DFT results

Q: What does rev-vdW-DF2 give for ScTi2RuN (I4/mcm)?
A: The N(E) within ~0.2 eV of E_F is 0.942 states/eV per atom.

Q: What does WC give for ZrPtPdZn (Imm2) (on the lattice of ZrPtNiZn)?
A: The N(E) within ~0.2 eV of E_F is 0.570 states/eV per atom and the average electron speed at the Fermi level is 4.764 10⁵ m/s.